Calculated properties

Zr(C2H4)Cl3 adsorbed on Al-terminated D023-ZrAl3(110) by rev-vdW-DF2 → d(Zr_ads–Al_surf), shortest 2.87 angstrom, shortest bond from adsorbate Zr to surface Zr 3.00 angstrom, d(C_ads–Al_surf), shortest 2.05 angstrom, d(Cl_ads–Al_surf), shortest 2.41 angstrom, d(Zr–C) in the adsorbate 2.52 angstrom, d(C–C) in the adsorbate 1.54 angstrom